Calculated properties

At the r2SCAN level, Ba4LaSr15 in P4/mmm shows a dNN(Sr–La) of 4.05 Å, a Sr–Sr nearest-neighbor distance of 4.05 Å and a dNN(Ba–Sr) of 4.20 Å.
According to r2SCAN, O4ScSr2 in I4/mmm has a dNN(Sc–O) of 2.04 Å and a dNN(Sr–O) of 2.43 Å.
According to r2SCAN+U+rVV10, Cl3FRb2V in Immm has a dNN(V–F) of 2.09 Å, a dNN(V–Cl) of 2.51 Å and a dNN(Rb–Cl) of 3.19 Å.
According to r2SCAN+rVV10, C11H15Cl6NO3 in P2_1 has a dNN(H–N) of 1.02 Å, a dNN(H–O) of 1.02 Å, a dNN(C–H) of 1.09 Å, a dNN(C–O) of 1.22 Å, a C–C nearest-neighbor distance of 1.50 Å and a dNN(C–Cl) of 1.78 Å.
According to r2SCAN, C3In3Mo2Zr4 in C2/c has a dNN(Mo–C) of 2.13 Å, a dNN(Zr–C) of 2.28 Å and an In–In nearest-neighbor distance of 2.99 Å.
At the r2SCAN level, MgNSc3 in Cm shows a dNN(Sc–N) of 2.20 Å and a dNN(Sc–Mg) of 3.19 Å.
According to r2SCAN, CaCo2RhSi2 in Imma has a dNN(Co–Si) of 2.25 Å, a dNN(Rh–Si) of 2.44 Å and a dNN(Ca–Rh) of 3.01 Å.
At the r2SCAN+U level, Mn2(SO4)(OH)2 in C2/c shows a dNN(H–O) of 0.97 Å, a dNN(S–O) of 1.48 Å and a dNN(Mn–O) of 2.11 Å.
At the r2SCAN+U level, NiO8P2Ti in R3 shows a dNN(P–O) of 1.48 Å, a dNN(Ti–O) of 1.86 Å and a dNN(Ni–O) of 1.97 Å.
At the r2SCAN level, LaTaRu2 in P4/mmm shows a dNN(Ta–Ru) of 2.69 Å and a dNN(La–Ru) of 3.16 Å.
At the r2SCAN level, Zr6InGa in P4/mmm shows a dNN(Zr–Ga) of 3.07 Å, a Zr–Zr nearest-neighbor distance of 3.07 Å and a dNN(Zr–In) of 3.12 Å.
According to r2SCAN, CaF4Pd in I-4m2 has a dNN(Pd–F) of 1.96 Å and a dNN(Ca–F) of 2.42 Å.
According to r2SCAN, MoPt12Rh3 in P4/mmm has a dNN(Rh–Pt) of 2.74 Å, a dNN(Mo–Pt) of 2.75 Å and a Pt–Pt nearest-neighbor distance of 2.75 Å.
At the r2SCAN level, LaSi3Ti in P6_3/mmc shows a Si–Si nearest-neighbor distance of 2.42 Å, a dNN(Ti–Si) of 2.61 Å and a dNN(La–Si) of 3.10 Å.
At the r2SCAN level, BaGa6Zn in P4/mmm shows a Ga–Ga nearest-neighbor distance of 2.58 Å, a dNN(Zn–Ga) of 2.64 Å and a dNN(Ba–Ga) of 3.46 Å.
At the r2SCAN level, P3SiZr2 in P-4m2 shows a dNN(Si–P) of 2.50 Å and a dNN(Zr–P) of 2.68 Å.
At the r2SCAN level, Sc2PdAu in Fm-3m shows a dNN(Sc–Au) of 2.89 Å and a dNN(Sc–Pd) of 2.89 Å.
At the r2SCAN level, K2O7W2 in P2_1/c shows a dNN(W–O) of 1.76 Å and a dNN(K–O) of 2.68 Å.
According to r2SCAN, B6Mg2W in P6/mmm has a B–B nearest-neighbor distance of 1.74 Å, a dNN(W–B) of 2.41 Å and a dNN(Mg–B) of 2.43 Å.
According to r2SCAN, La3Mg3IrAu2 in P-62m has a dNN(Mg–Ir) of 2.81 Å, a dNN(Mg–Au) of 3.02 Å and a dNN(La–Ir) of 3.03 Å.
At the r2SCAN level, AlFeU in Amm2 shows a dNN(U–Fe) of 2.12 Å and a dNN(Fe–Al) of 2.53 Å.
According to r2SCAN+U, PdCrF6 in R-3 has a dNN(Cr–F) of 1.90 Å and a dNN(Pd–F) of 2.04 Å.
According to r2SCAN, Ce6Mg23Ge in Fm-3m has a Mg–Mg nearest-neighbor distance of 2.98 Å and a dNN(Ce–Ge) of 2.99 Å.
At the r2SCAN level, HPuSe in P-6m2 shows a dNN(Pu–H) of 2.27 Å and a dNN(Pu–Se) of 3.02 Å.